single W atom adsorbed on Ag(100)
functional: r2SCAN+rVV10
distance to the nearest Ag atom (at its lowest site): 2.76 Å
height above the clean surface's outermost atom (at its lowest site): 1.81 Å
Bader charge (at its lowest site): 0.28 e
magnitude of its Hirshfeld spin moment (at its lowest site): 4.08 μB